gaseous Nb(SH)2⁻, quintet, anion of: bis(sulfanyl)niobium / r2SCAN-D4//ωB97X-D3(BJ) (remark: the singlet is spin-contaminated, so the true gap may differ much; a ground state's spin is unsure) / electronic energy of the singlet state with respect to the quintet state: 0.49 eV
MgO (space group Fm-3m), C on O's site, charge +4, C relaxed off the site, like an interstitial beside a vacancy, no free-carrier scattering / HSE06 (partly with r2SCAN force constants) + T-matrix and Boltzmann transport (remark: the same calculation in r2SCAN missed its lab check on dopants that give free carriers; the defect's scattering is probably a little low) / κ_ph (T = 300 K, n_def = 1 × 10¹⁷ cm⁻³): 54.8 W/(m K) / k_L (300 K, defect conc. 1e18 cm⁻³): 54.4 W/(m K) / phonon thermal conductivity at 300 K and a defect density of 1 × 10¹⁹ cm⁻³: 50.5 W/(m K) / lattice thermal conductivity κ_L (300 K, 1e20 defects/cm³): 33.0 W/(m K) / κ_ph (T = 300 K, n_def = 1 × 10²¹ cm⁻³): 12.9 W/(m K)
pair of neutral In and Ba atoms in vacuum, lowest electronic state found, classical scattering, repulsive part of the potential, vs. center-of-mass energy / scalar-relativistic PBE0 (remark: not checked against measurements) / momentum transfer cross-section σ_mt at a collision energy of 100 eV: 5.93 Å² / momentum transfer cross-section σ_mt at a collision energy of 300 eV: 3.71 Å² / momentum transfer cross-section σ_mt at a collision energy of 1000 eV: 2.10 Å² / momentum transfer cross-section σ_mt at a collision energy of 3000 eV: 1.12 Å²
rutile SnO₂ (space group P4₂/mnm, tetragonal), substitutional tantalum on the tin site paired with substitutional zinc on the tin site, charge -1, atom: O with 1 Ta at 1.88 Å, 1 Sn at 2.04 Å and 1 Zn at 2.30 Å, 1.9 Å from the defect / HSE06 ΔSCF on r2SCAN geometries (remark: such values missed their lab check) / O 1s binding energy shift with respect to the pristine bulk: -0.54 eV